Calculated properties

1. Cl4In2Se (I4/mmm, no. 139): DFT (r2SCAN) formation energy -0.66 eV per atom
2. LiNbO3-type MgO3Ti: DFT (LDA) formation energy -3.22 eV per atom; vs observed: MgO3Ti (geikielite, rhombohedral, R-3): formation enthalpy -1573 kJ/mol, or -3.2601 eV/atom (298 K)
3. Ag2Mo (R-3m, no. 166): r2SCAN+SOC (remark: doubtful: it includes the strain energy of another functional's geometry) formation energy 0.42 eV per atom
4. Se4Si3 (C2/m, no. 12): DFT-PBEsol formation energy -0.14 eV per atom